compound & space group & system & functional & hole effective mass (harmonic mean over directions) [mₑ] \\
\hline
tetragonal Pb$_{2}$HfSnO$_{6}$ & No. 123 & under 20 GPa pressure & r²SCAN & 0.478 \\